Computed values

Sr2Rh4ZnSn3 (space group C222) | hybrid DFT (HSE06) | density of states within about 0.4 eV of the Fermi level: 0.355 states/eV per atom
HfTiGe2Se8 (space group I-4, No. 82) | PET-MAD-S 1.6 (machine-learned potential) | formation energy: -0.6 eV/atom